First-principles data

According to DFT-r2SCAN, Zr9Mo4Rh (space group P63/mmc) has a mean atoms-in-molecules (AIM) basin volume for Zr of 18.7 Å^3, a mean atoms-in-molecules (AIM) basin volume for Mo of 23.0 Å^3 and a mean atoms-in-molecules (AIM) basin volume for Rh of 26.7 Å^3.
According to DFT-r2SCAN, CaYRu2Si2 (space group P4mm) has a mean atoms-in-molecules (AIM) basin volume for Ca of 14.3 Å^3, a mean atoms-in-molecules (AIM) basin volume for Y of 17.9 Å^3, a mean atoms-in-molecules (AIM) basin volume for Ru of 19.9 Å^3 and a mean atoms-in-molecules (AIM) basin volume for Si of 22.6 Å^3.
At the DFT-r2SCAN level, NbAu8 (space group I4/mmm) shows a mean atoms-in-molecules (AIM) basin volume for Nb of 13.1 Å^3 and a mean atoms-in-molecules (AIM) basin volume for Au of 18.2 Å^3.
At the DFT-r2SCAN level, Ca2AuGa7 (space group P4mm) shows a mean atoms-in-molecules (AIM) basin volume for Ca of 14.5 Å^3, a mean atoms-in-molecules (AIM) basin volume for Au of 27.8 Å^3 and a mean atoms-in-molecules (AIM) basin volume for Ga of 20.1 Å^3.
According to DFT-r2SCAN, monoclinic strontium metaniobate has a mean atoms-in-molecules (AIM) basin volume for Sr of 16.5 Å^3, a mean atoms-in-molecules (AIM) basin volume for Nb of 9.2 Å^3 and a mean atoms-in-molecules (AIM) basin volume for O of 14.1 Å^3.
According to DFT-r2SCAN, MgZrRuSn (space group F-43m) has a mean atoms-in-molecules (AIM) basin volume for Mg of 5.6 Å^3, a mean atoms-in-molecules (AIM) basin volume for Zr of 16.0 Å^3, a mean atoms-in-molecules (AIM) basin volume for Ru of 24.9 Å^3 and a mean atoms-in-molecules (AIM) basin volume for Sn of 24.7 Å^3.
At the r2SCAN+U+rVV10 level, Rb2CuBr4 (space group P4/mmm) shows a mean atoms-in-molecules (AIM) basin volume for Rb of 27.7 Å^3, a mean atoms-in-molecules (AIM) basin volume for Cu of 17.6 Å^3 and a mean atoms-in-molecules (AIM) basin volume for Br of 39.6 Å^3.
According to DFT-r2SCAN, Mg3CuIn (space group C2/m) has a mean atoms-in-molecules (AIM) basin volume for Mg of 8.2 Å^3, a mean atoms-in-molecules (AIM) basin volume for Cu of 32.5 Å^3 and a mean atoms-in-molecules (AIM) basin volume for In of 44.1 Å^3.
At the DFT-r2SCAN level, CaMgNi2Ge2 (space group P-3m1) shows a mean atoms-in-molecules (AIM) basin volume for Ca of 14.3 Å^3, a mean atoms-in-molecules (AIM) basin volume for Mg of 5.2 Å^3, a mean atoms-in-molecules (AIM) basin volume for Ni of 17.2 Å^3 and a mean atoms-in-molecules (AIM) basin volume for Ge of 24.0 Å^3.
According to DFT-r2SCAN, HfFe5P3 (space group P21/m) has a mean atoms-in-molecules (AIM) basin volume for Hf of 12.5 Å^3, a mean atoms-in-molecules (AIM) basin volume for Fe of 10.2 Å^3 and a mean atoms-in-molecules (AIM) basin volume for P of 14.6 Å^3.
At the r2SCAN+rVV10 level, ReTe2Cl4 (space group I-4) shows a mean atoms-in-molecules (AIM) basin volume for Re of 15.3 Å^3, a mean atoms-in-molecules (AIM) basin volume for Te of 27.6 Å^3 and a mean atoms-in-molecules (AIM) basin volume for Cl of 31.3 Å^3.
According to DFT-r2SCAN, Rb2NaAlH6 (space group Fm-3m) has a mean atoms-in-molecules (AIM) basin volume for Rb of 25.3 Å^3, a mean atoms-in-molecules (AIM) basin volume for Na of 10.0 Å^3, a mean atoms-in-molecules (AIM) basin volume for Al of 4.8 Å^3 and a mean atoms-in-molecules (AIM) basin volume for H of 12.7 Å^3.
According to DFT-r2SCAN, IrPdIn2 (space group P4/mmm) has a mean atoms-in-molecules (AIM) basin volume for Ir of 20.7 Å^3, a mean atoms-in-molecules (AIM) basin volume for Pd of 17.8 Å^3 and a mean atoms-in-molecules (AIM) basin volume for In of 14.9 Å^3.
At the r2SCAN+U level, AgCuRhO4 (space group Imma) shows a mean atoms-in-molecules (AIM) basin volume for Ag of 17.8 Å^3, a mean atoms-in-molecules (AIM) basin volume for Cu of 10.0 Å^3, a mean atoms-in-molecules (AIM) basin volume for Rh of 10.8 Å^3 and a mean atoms-in-molecules (AIM) basin volume for O of 11.3 Å^3.
At the DFT-r2SCAN level, Ca3Zn8Al (space group R3m) shows a mean atoms-in-molecules (AIM) basin volume for Ca of 13.9 Å^3, a mean atoms-in-molecules (AIM) basin volume for Zn of 19.7 Å^3 and a mean atoms-in-molecules (AIM) basin volume for Al of 21.6 Å^3.
At the DFT-r2SCAN level, La3MgRh8 (space group R3m) shows a mean atoms-in-molecules (AIM) basin volume for La of 19.5 Å^3, a mean atoms-in-molecules (AIM) basin volume for Mg of 6.6 Å^3 and a mean atoms-in-molecules (AIM) basin volume for Rh of 19.1 Å^3.